| Crystal | Space group | System | Theory | Calculated Eg [eV] | experiment |
|---|---|---|---|---|---|
| RuNiSi₄ | P4/mmm | +3% biaxial strain in (110), no Poisson relaxation | DFT-PBE | 0.00 | - |
| orthorhombic ZnGeN2 | Pna21 | -3% biaxial strain in the (001) plane | HSE06@PBE | 3.35 | unstrained ZnGeN2 (Pna21): band gap 3.4 eV (photoluminescence) |
| Ta₂Nb₂VN₅ | C2/m | - | DFT (r2SCAN) | 0.00 | - |
| ScGaN2 | P3m1 | on the lattice of InGaN2 | DFT-PBE | 1.88 | - |